{"compound": "tetragonal Al2 Bi1 S4(100) surface", "space_group": "P4/nnc", "system": "2 S termination above BiAl2", "method": "r2SCAN", "filled surface states above valence top [eV]": 0.35, "empty surface states below conduction bottom [eV]": 0.56, "tensile surface stress averaged over directions [N/m]": 0.3}
{"compound": "B3 AlAs", "system": "O_As-H_i associate", "method": "HSE06", "binding energy (positive if they attract) (O_As(+1) + H_i(+1) → O_As–H_i(+2)) [eV]": 0.19, "binding energy (positive if they attract) (O_As(+1) + H_i(-1) → O_As–H_i(0)) [eV]": 1.84}
{"compound": "hexagonal Hf1 Os1 P1", "space_group": "P-62m", "method": "r2SCAN", "nearest neighbours (Os–P) [Å]": 2.45, "nearest neighbours (Hf–P) [Å]": 2.66}
{"compound": "cubic Hf1 Ir1 Mg1 Rh1(111) surface", "space_group": "F-43m", "system": "Mg termination above Ir and, on the other side, Rh termination above Hf", "method": "r2SCAN", "mean surface energy [J/m²]": 2.32, "mean tensile surface stress averaged over directions [N/m]": 2.2}
{"compound": "BaMnFeF7", "space_group": "P21/c", "system": "(010) surface, ending in F over F and Mn, from the bulk band edges", "method": "r2SCAN+U", "electron affinity [eV]": 5.13}
{"compound": "DyP5", "space_group": "P21/m", "system": "(010) surface, ending in DyP over P, from the bulk band edges", "method": "r2SCAN", "remark": "4f levels left out", "electron affinity [eV]": 4.11}
{"compound": "YZnAsO", "space_group": "P4/nmm", "system": "(102) surface, ending in ZnO over As, from the bulk band edges", "method": "r2SCAN", "electron affinity [eV]": 2.59}
{"compound": "ferroelectric orthorhombic HfO2", "system": "F_O-Mg_Hf associate", "method": "PBE0", "binding energy (positive if they attract) (F_O(+1) + Mg_Hf(-2) → F_O–Mg_Hf(-1)) [eV]": 0.92, "binding energy (positive if they attract) (F_O(-1) + Mg_Hf(-2) → F_O–Mg_Hf(-3)) [eV]": 0.41}
{"compound": "tetragonal Mn1 Si1 Tb1(103) surface", "space_group": "P4/nmm", "system": "Si termination above Tb, Mn and Si", "method": "r2SCAN", "tensile surface stress averaged over directions [N/m]": 0.8}
{"compound": "monoclinic Bi2 O7 Te2(001) surface", "space_group": "C2/m", "system": "half a plane of O termination above Te", "method": "r2SCAN", "outer atoms move out from slab middle (O) [Å]": -0.75}
{"compound": "baddeleyite (ZrO2)", "system": "La_Zr-N_O associate", "method": "r2SCAN", "lowest energy found relative to the nearest pair (charge -2, 3.88 Å apart) [eV]": -0.20, "lowest energy found relative to the nearest pair (charge -2, 4.05 Å apart) [eV]": -0.19, "lowest energy found relative to the nearest pair (charge -2, 4.27 Å apart) [eV]": -0.18, "lowest energy found relative to the nearest pair (charge -2, 4.4 Å apart) [eV]": -0.19, "lowest energy found relative to the nearest pair (charge -2, 4.47 Å apart) [eV]": -0.15, "lowest energy found relative to the nearest pair (charge -2, 4.52 Å apart) [eV]": -0.03}
{"compound": "geikielite (MgTiO3)", "space_group": "R-3", "system": "(0001)-oriented surface, Mg termination above 3 O, from the bulk band edges", "method": "HSE06", "ionization potential [eV]": 6.81}
{"compound": "orthorhombic O5 Sn2 Zn1", "space_group": "Cmcm", "system": "V_Sn", "method": "r2SCAN with HSE06 band edges", "remark": "further charges may be stable", "transition level above valence band (+2/+1) [eV]": 0.37, "transition level below conduction band (+2/+1) [eV]": 2.37, "transition level above valence band (+1/0) [eV]": 0.65, "transition level below conduction band (+1/0) [eV]": 2.09, "transition level above valence band (0/-1) [eV]": 1.92, "transition level below conduction band (0/-1) [eV]": 0.82}
{"compound": "pyrochlore Sc2Si2O7", "space_group": "Fd-3m", "system": "interstitial Si", "method": "r2SCAN with HSE06 band edges", "remark": "further charges may be stable", "transition level above valence band (+4/+2) [eV]": 3.74, "transition level below conduction band (+4/+2) [eV]": 1.93, "transition level above valence band (+2/0) [eV]": 4.95, "transition level below conduction band (+2/0) [eV]": 0.73}
{"compound": "wurtzite GaN", "system": "C_N-F_i associate", "method": "r2SCAN", "remark": "C_N–F_i can rearrange into a lower defect", "transition level above valence band (0/-2) [eV]": 1.32}
{"compound": "Mo2Se3S", "space_group": "P-6m2", "method": "r2SCAN+rVV10", "volume [Å³ per atom]": 20.0}